Relaxed structures from a DFT study of Ga on W's site at the ⟨100⟩ edge dislocation in W (Im-3m)

They can include metastable forms and reference structures, such as a clean host or a free molecule. Learned potentials proposed many of the starting structures, and made any amorphous part.

The defect in the dipole's cell (GaW587), relaxed in PBEsol with the first 380 atoms held:
588
Lattice="33.445 0 0 0.0809 31.2054 2.2307 0 0 8.9226" pbc="T T T"
W 2.45 0.112 2.232
W 15.821 0.064 2.232
W 5.795 0.27 2.232
W 12.425 0.322 2.232
W 9.115 0.389 2.233
W 24.232 1.835 2.231
W 20.968 1.888 2.232
W 27.504 1.912 2.231
W 30.802 2.045 2.232
W 17.658 2.068 2.232
W 0.664 2.185 2.232
W 3.999 2.333 2.232
W 14.274 2.309 2.232
W 7.396 2.539 2.232
W 10.779 2.627 2.232
W 22.636 4.068 2.231
W 25.859 4.076 2.231
W 19.402 4.161 2.232
W 29.096 4.163 2.231
W 16.137 4.323 2.232
W 32.348 4.284 2.231
W 2.171 4.414 2.232
W 12.809 4.541 2.233
W 5.481 4.56 2.232
W 8.957 4.834 2.232
W 21.084 6.326 2.231
W 24.266 6.288 2.231
W 27.449 6.329 2.231
W 17.896 6.437 2.232
W 30.641 6.422 2.231
W 0.392 6.541 2.232
W 14.69 6.59 2.232
W 3.595 6.667 2.232
W 11.393 6.681 2.233
W 6.807 6.814 2.232
W 22.718 8.534 2.231
W 25.854 8.534 2.232
W 19.59 8.608 2.232
W 28.993 8.598 2.231
W 16.487 8.743 2.232
W 32.126 8.707 2.232
W 1.792 8.837 2.232
W 13.454 8.913 2.232
W 4.85 8.987 2.232
W 7.802 9.185 2.233
W 10.563 9.183 2.232
W 21.205 10.814 2.231
W 24.3 10.77 2.231
W 27.401 10.803 2.231
W 18.135 10.932 2.232
W 30.495 10.9 2.231
W 0.12 11.032 2.232
W 15.109 11.109 2.232
W 3.159 11.185 2.232
W 12.132 11.34 2.232
W 6.156 11.366 2.233
W 9.147 11.52 2.232
W 31.969 13.237 2.232
W 1.557 13.392 2.232
W 13.679 13.516 2.232
W 4.576 13.559 2.232
W 7.603 13.698 2.233
W 10.657 13.694 2.232
W 33.437 15.603 2.232
W 3.022 15.76 2.233
W 6.063 15.893 2.233
W 9.124 15.944 2.233
W 12.184 15.875 2.233
W 1.46 17.969 2.232
W 4.512 18.101 2.233
W 7.584 18.179 2.233
W 10.661 18.172 2.233
W 2.935 20.306 2.233
W 6.028 20.403 2.233
W 9.13 20.437 2.233
W 1.303 22.499 2.233
W 4.436 22.608 2.233
W 7.576 22.673 2.232
W 10.712 22.672 2.233
W 2.789 24.784 2.233
W 5.981 24.877 2.233
W 9.164 24.918 2.233
W 1.082 26.922 2.233
W 4.334 27.044 2.233
W 7.571 27.131 2.233
W 10.794 27.138 2.233
W 32.765 29.021 2.232
W 2.628 29.161 2.232
W 5.926 29.295 2.233
W 12.462 29.318 2.232
W 9.198 29.371 2.233
W 30.98 31.095 2.232
W 0.782 0.036 4.463
W 4.119 0.189 4.463
W 14.101 0.205 4.463
W 7.46 0.346 4.463
W 10.766 0.388 4.463
W 22.601 1.844 4.462
W 25.863 1.861 4.462
W 19.317 1.969 4.462
W 29.15 1.976 4.462
W 32.454 2.115 4.462
W 15.971 2.182 4.463
W 2.324 2.257 4.463
W 5.684 2.424 4.463
W 12.457 2.529 4.462
W 9.075 2.605 4.463
W 21.022 4.102 4.462
W 24.245 4.059 4.462
W 27.475 4.113 4.462
W 17.77 4.238 4.462
W 30.719 4.221 4.462
W 0.532 4.348 4.462
W 14.488 4.428 4.463
W 3.808 4.481 4.462
W 7.179 4.674 4.463
W 10.594 4.912 4.462
W 22.674 6.297 4.462
W 25.855 6.3 4.462
W 19.489 6.374 4.462
W 29.042 6.37 4.462
W 16.29 6.512 4.463
W 32.237 6.48 4.462
W 1.988 6.603 4.462
W 5.187 6.731 4.463
W 13.061 6.655 4.463
W 8.479 6.904 4.462
W 24.284 8.525 4.462
W 21.151 8.563 4.462
W 27.423 8.559 4.462
W 30.56 8.65 4.462
W 18.032 8.67 4.462
W 0.24 8.77 4.463
W 14.951 8.826 4.463
W 3.329 8.908 4.463
W 11.968 9.009 4.462
W 6.335 9.067 4.464
W 9.197 9.36 4.463
W 22.75 10.782 4.462
W 25.85 10.777 4.462
W 28.95 10.845 4.462
W 19.666 10.865 4.462
W 16.614 11.014 4.463
W 32.033 10.962 4.462
W 1.644 11.107 4.463
W 13.614 11.212 4.463
W 4.661 11.273 4.463
W 7.637 11.475 4.463
W 10.658 11.481 4.463
W 30.446 13.166 4.462
W 0.043 13.313 4.463
W 15.179 13.408 4.463
W 3.068 13.475 4.463
W 6.085 13.639 4.463
W 12.176 13.619 4.463
W 9.13 13.722 4.463
W 31.923 15.524 4.463
W 1.507 15.683 4.463
W 4.54 15.831 4.463
W 13.7 15.797 4.463
W 7.59 15.933 4.464
W 10.656 15.926 4.463
W 33.387 17.894 4.463
W 2.984 18.04 4.463
W 12.194 18.133 4.463
W 6.046 18.15 4.464
W 9.123 18.187 4.464
W 1.396 20.244 4.463
W 4.48 20.361 4.463
W 7.579 20.429 4.463
W 10.68 20.424 4.464
W 2.869 22.557 4.463
W 6.007 22.647 4.463
W 9.146 22.681 4.463
W 1.193 24.726 4.463
W 4.387 24.836 4.464
W 7.574 24.906 4.463
W 10.756 24.91 4.463
W 32.898 26.858 4.463
W 2.711 26.986 4.463
W 5.955 27.093 4.463
W 9.185 27.148 4.463
W 12.408 27.104 4.463
W 0.975 29.091 4.463
W 4.28 29.231 4.463
W 14.113 29.237 4.463
W 7.566 29.345 4.463
W 10.829 29.363 4.463
W 29.31 31.017 4.463
W 32.647 31.17 4.463
W 2.45 0.112 6.693
W 15.821 0.064 6.694
W 5.795 0.27 6.694
W 12.425 0.322 6.694
W 9.115 0.389 6.694
W 24.232 1.835 6.693
W 20.968 1.888 6.693
W 27.504 1.912 6.693
W 30.802 2.045 6.693
W 17.658 2.068 6.693
W 0.664 2.185 6.693
W 3.999 2.333 6.693
W 14.274 2.309 6.694
W 7.396 2.539 6.694
W 10.779 2.627 6.694
W 22.636 4.068 6.693
W 25.859 4.076 6.693
W 19.402 4.161 6.693
W 29.096 4.163 6.693
W 16.137 4.323 6.693
W 32.348 4.284 6.693
W 2.171 4.414 6.693
W 12.809 4.541 6.694
W 5.481 4.56 6.694
W 8.957 4.834 6.694
W 21.084 6.326 6.693
W 24.266 6.288 6.693
W 27.449 6.329 6.693
W 17.896 6.437 6.693
W 30.641 6.422 6.693
W 0.392 6.541 6.693
W 14.69 6.59 6.693
W 3.595 6.667 6.693
W 11.393 6.681 6.694
W 6.807 6.814 6.693
W 22.718 8.534 6.693
W 25.854 8.534 6.693
W 19.59 8.608 6.693
W 28.993 8.598 6.693
W 16.487 8.743 6.693
W 32.126 8.707 6.693
W 1.792 8.837 6.693
W 13.454 8.913 6.693
W 4.85 8.987 6.694
W 7.802 9.185 6.694
W 10.563 9.183 6.694
W 21.205 10.814 6.693
W 24.3 10.77 6.692
W 27.401 10.803 6.693
W 18.135 10.932 6.693
W 30.495 10.9 6.693
W 0.12 11.032 6.693
W 15.109 11.109 6.693
W 3.159 11.185 6.693
W 12.132 11.34 6.693
W 6.156 11.366 6.694
W 9.147 11.52 6.694
W 31.969 13.237 6.693
W 1.557 13.392 6.693
W 13.679 13.516 6.694
W 4.576 13.559 6.694
W 7.603 13.698 6.694
W 10.657 13.694 6.694
W 33.437 15.603 6.694
W 3.022 15.76 6.694
W 6.063 15.893 6.694
W 9.124 15.944 6.694
W 12.184 15.875 6.694
W 1.46 17.969 6.694
W 4.512 18.101 6.694
W 7.584 18.179 6.694
W 10.661 18.172 6.694
W 2.935 20.306 6.694
W 6.028 20.403 6.694
W 9.13 20.437 6.694
W 1.303 22.499 6.694
W 4.436 22.608 6.694
W 7.576 22.673 6.694
W 10.712 22.672 6.694
W 2.789 24.784 6.694
W 5.981 24.877 6.694
W 9.164 24.918 6.694
W 1.082 26.922 6.694
W 4.334 27.044 6.694
W 7.571 27.131 6.694
W 10.794 27.138 6.694
W 32.765 29.021 6.693
W 2.628 29.161 6.694
W 5.926 29.295 6.694
W 12.462 29.318 6.694
W 9.198 29.371 6.694
W 30.98 31.095 6.693
W 0.782 0.036 8.924
W 4.119 0.189 8.924
W 14.101 0.205 8.925
W 7.46 0.346 8.925
W 10.766 0.388 8.925
W 22.601 1.844 8.924
W 25.863 1.861 8.924
W 19.317 1.969 8.924
W 29.15 1.976 8.924
W 32.454 2.115 8.924
W 15.971 2.182 8.924
W 2.324 2.257 8.924
W 5.684 2.424 8.925
W 12.457 2.529 8.924
W 9.075 2.605 8.925
W 21.022 4.102 8.924
W 24.245 4.059 8.924
W 27.475 4.113 8.924
W 17.77 4.238 8.924
W 30.719 4.221 8.924
W 0.532 4.348 8.924
W 14.488 4.428 8.925
W 3.808 4.481 8.924
W 7.179 4.674 8.924
W 10.594 4.912 8.924
W 22.674 6.297 8.924
W 25.855 6.3 8.924
W 19.489 6.374 8.924
W 29.042 6.37 8.923
W 16.29 6.512 8.924
W 32.237 6.48 8.924
W 1.988 6.603 8.924
W 5.187 6.731 8.925
W 13.061 6.655 8.925
W 8.479 6.904 8.924
W 24.284 8.525 8.924
W 21.151 8.563 8.924
W 27.423 8.559 8.924
W 30.56 8.65 8.924
W 18.032 8.67 8.924
W 0.24 8.77 8.924
W 14.951 8.826 8.924
W 3.329 8.908 8.924
W 11.968 9.009 8.924
W 6.335 9.067 8.925
W 9.196 9.36 8.925
W 22.75 10.782 8.924
W 25.85 10.777 8.924
W 28.95 10.845 8.924
W 19.666 10.865 8.924
W 16.614 11.014 8.925
W 32.033 10.962 8.924
W 1.644 11.107 8.925
W 13.614 11.212 8.924
W 4.661 11.273 8.925
W 7.637 11.475 8.925
W 10.658 11.481 8.925
W 30.446 13.166 8.924
W 0.043 13.313 8.925
W 15.179 13.408 8.924
W 3.068 13.475 8.924
W 6.085 13.639 8.925
W 12.176 13.619 8.925
W 9.13 13.722 8.925
W 31.923 15.524 8.924
W 1.507 15.683 8.924
W 4.54 15.831 8.924
W 13.7 15.797 8.924
W 7.59 15.933 8.924
W 10.656 15.926 8.924
W 33.387 17.894 8.923
W 2.984 18.04 8.924
W 12.194 18.133 8.924
W 6.046 18.15 8.924
W 9.123 18.187 8.924
W 1.396 20.244 8.924
W 4.48 20.361 8.924
W 7.579 20.429 8.924
W 10.68 20.424 8.924
W 2.869 22.557 8.924
W 6.007 22.647 8.924
W 9.146 22.681 8.924
W 1.193 24.726 8.924
W 4.387 24.836 8.924
W 7.574 24.906 8.924
W 10.756 24.91 8.924
W 32.898 26.858 8.924
W 2.711 26.986 8.924
W 5.955 27.093 8.924
W 9.185 27.148 8.924
W 12.408 27.104 8.924
W 0.975 29.091 8.924
W 4.28 29.231 8.924
W 14.113 29.237 8.924
W 7.566 29.345 8.924
W 10.829 29.363 8.924
W 29.31 31.017 8.923
W 32.647 31.17 8.924
W 22.771 13.033 2.231
W 25.848 13.029 2.231
W 19.71 13.131 2.232
W 28.917 13.109 2.231
W 16.682 13.304 2.232
W 21.245 15.325 2.231
W 24.309 15.261 2.231
W 27.367 15.319 2.231
W 18.217 15.498 2.232
W 30.407 15.451 2.232
W 15.207 15.702 2.232
W 22.773 17.496 2.232
W 25.819 17.522 2.232
W 19.751 17.682 2.231
W 28.844 17.658 2.232
W 31.867 17.818 2.232
W 16.75 17.902 2.232
W 13.722 18.074 2.232
W 24.258 19.695 2.231
W 21.301 19.835 2.232
W 27.245 19.869 2.231
W 30.255 20.028 2.232
W 18.328 20.099 2.232
W 33.304 20.175 2.232
W 15.3 20.277 2.232
W 12.226 20.394 2.232
Ga 22.83 22.054 2.232
W 25.525 22.053 2.231
W 28.54 22.226 2.232
W 20.059 22.286 2.232
W 31.625 22.369 2.232
W 16.973 22.462 2.232
W 13.848 22.599 2.232
W 26.617 24.397 2.232
W 29.831 24.538 2.232
W 18.756 24.609 2.232
W 22.096 24.574 2.232
W 33.036 24.664 2.232
W 15.543 24.767 2.232
W 12.348 24.88 2.232
W 24.523 26.374 2.232
W 20.639 26.647 2.232
W 27.957 26.647 2.232
W 31.259 26.79 2.232
W 17.307 26.878 2.232
W 14.033 27.043 2.232
W 22.658 28.577 2.232
W 26.044 28.678 2.232
W 19.153 28.896 2.232
W 29.435 28.875 2.232
W 15.774 29.136 2.232
W 24.316 30.818 2.231
W 21.006 30.882 2.232
W 27.637 30.939 2.232
W 17.611 31.14 2.232
W 24.166 21.889 4.445
W 24.309 13.019 4.462
W 21.236 13.071 4.462
W 27.384 13.06 4.462
W 18.192 13.209 4.463
W 22.775 15.275 4.463
W 25.841 15.278 4.46
W 19.727 15.403 4.46
W 28.889 15.381 4.462
W 16.713 15.603 4.463
W 24.299 17.484 4.464
W 21.252 17.573 4.465
W 27.335 17.583 4.459
W 30.355 17.739 4.462
W 18.252 17.797 4.461
W 15.239 17.996 4.462
W 22.767 19.703 4.46
W 25.768 19.758 4.464
W 28.752 19.945 4.46
W 19.815 19.984 4.463
W 31.778 20.102 4.462
W 16.819 20.194 4.459
W 13.766 20.343 4.463
W 21.471 22.158 4.478
W 27.054 22.152 4.457
W 30.086 22.299 4.461
W 18.494 22.378 4.458
W 33.185 22.436 4.463
W 15.406 22.537 4.461
W 12.282 22.644 4.462
W 24.978 24.322 4.479
W 20.394 24.538 4.463
W 28.241 24.474 4.462
W 31.44 24.601 4.464
W 17.151 24.691 4.46
W 13.945 24.833 4.463
W 22.856 26.283 4.454
W 26.271 26.545 4.465
W 29.624 26.725 4.462
W 18.955 26.769 4.464
W 15.667 26.966 4.463
W 24.361 28.602 4.46
W 20.975 28.669 4.458
W 27.754 28.788 4.462
W 17.464 29.021 4.464
W 31.107 28.95 4.462
W 22.663 30.817 4.462
W 25.971 30.864 4.463
W 19.33 31.001 4.463
W 22.771 13.032 6.693
W 25.848 13.03 6.693
W 19.71 13.132 6.693
W 28.918 13.107 6.693
W 16.682 13.303 6.693
W 21.246 15.326 6.693
W 24.307 15.263 6.693
W 27.366 15.322 6.692
W 18.218 15.5 6.693
W 30.406 15.451 6.693
W 15.209 15.702 6.693
W 22.773 17.514 6.693
W 25.823 17.519 6.693
W 19.746 17.681 6.693
W 28.846 17.658 6.693
W 31.868 17.817 6.693
W 16.746 17.903 6.693
W 13.72 18.073 6.693
W 24.277 19.694 6.693
W 21.286 19.841 6.693
W 27.257 19.854 6.693
W 30.26 20.026 6.693
W 18.322 20.096 6.693
W 33.305 20.175 6.694
W 15.297 20.276 6.693
W 12.226 20.394 6.693
W 22.846 21.966 6.693
W 25.605 22.032 6.692
W 28.565 22.222 6.694
W 19.967 22.288 6.693
W 31.631 22.368 6.693
W 16.947 22.462 6.693
W 13.844 22.599 6.694
W 26.624 24.395 6.693
W 22.057 24.503 6.693
W 29.832 24.537 6.694
W 18.754 24.612 6.694
W 33.036 24.664 6.694
W 15.542 24.768 6.693
W 12.348 24.88 6.694
W 24.475 26.381 6.693
W 27.958 26.65 6.693
W 20.649 26.651 6.693
W 31.26 26.791 6.694
W 17.3 26.88 6.693
W 14.031 27.045 6.693
W 22.654 28.58 6.693
W 26.038 28.672 6.693
W 19.166 28.89 6.693
W 29.436 28.875 6.693
W 15.775 29.136 6.694
W 24.315 30.818 6.693
W 21.007 30.881 6.693
W 27.636 30.938 6.693
W 17.611 31.139 6.693
W 24.309 13.019 8.924
W 21.236 13.071 8.924
W 27.384 13.06 8.923
W 18.192 13.209 8.924
W 22.775 15.275 8.923
W 25.841 15.278 8.925
W 19.727 15.403 8.925
W 28.889 15.381 8.923
W 16.713 15.603 8.923
W 24.299 17.484 8.922
W 21.252 17.573 8.921
W 27.335 17.583 8.926
W 30.355 17.739 8.924
W 18.252 17.797 8.926
W 15.239 17.996 8.925
W 22.766 19.704 8.927
W 25.768 19.758 8.922
W 28.752 19.945 8.927
W 19.815 19.983 8.923
W 31.778 20.102 8.924
W 16.819 20.194 8.926
W 13.766 20.343 8.924
W 24.166 21.89 8.94
W 21.471 22.157 8.91
W 27.054 22.152 8.929
W 30.086 22.299 8.925
W 18.494 22.379 8.929
W 33.185 22.436 8.925
W 15.407 22.537 8.926
W 12.281 22.644 8.925
W 24.979 24.322 8.908
W 20.394 24.538 8.923
W 28.241 24.474 8.925
W 31.44 24.601 8.924
W 17.151 24.691 8.926
W 13.945 24.833 8.924
W 22.857 26.282 8.934
W 26.271 26.545 8.922
W 29.624 26.725 8.924
W 18.954 26.769 8.922
W 15.667 26.966 8.924
W 24.361 28.602 8.925
W 20.974 28.669 8.929
W 27.754 28.788 8.924
W 17.464 29.021 8.922
W 31.107 28.95 8.924
W 22.664 30.817 8.924
W 25.971 30.864 8.923
W 19.33 31 8.923
